{"formula": "zinc blende AlN with Li on 4.17% of the cation sites and P on 4.17% of the cation sites", "case": "stress-free, one quasi-random Al44Li2P2N48 cell", "xc": "r2SCAN+rVV10", "effective coordination number of Al": 3.9, "mean Al bond length [Å]": 1.884, "effective coordination number of P": 3.9, "mean P bond length [Å]": 1.682, "effective coordination number of Li": 3.8, "mean Li bond length [Å]": 1.998}